{"formula": "Li6Ca3MgP2N8", "sg": "P1", "xc": "DD-RSH-CAM", "calculated band gap [eV]": 5.06}
{"formula": "Be27PoS26", "sg": "R3m, no. 160", "xc": "r2SCAN", "calculated band gap [eV]": 2.49}
{"formula": "S16SnZn15", "sg": "P3m1, no. 156", "xc": "r2SCANh", "calculated band gap [eV]": 1.80}
{"formula": "Y7HfB16", "sg": "P6/mmm", "xc": "r2SCAN", "calculated band gap [eV]": 0.00}